Calculated properties

When a surface Pt atom (bonded to 9 Pt, and to Ti of the adsorbate; 0.2 Å above the adsorbate-free surface's top heavy atom; one of 2 alike) beside the adsorbed product of the step TiCl3* → TiCl2* + Cl* (earlier: TiCl4 dissociates at its bond to Cl) on clean Pt(111) surface (coverage = 0.94/nm2) is calculated with RPBE ΔSCF on r²SCAN+rVV10 geometries (remark: its lab check passed, but had no case like this; the program warned about the relaxation's electronic state; the product may have lower forms), the EB(Pt 4f7/2) (EF = 0, calibrated to one experimental line) is 71.43 eV and the ΔBE(Pt 4f7/2) vs. the substrate peak is 0.37 eV.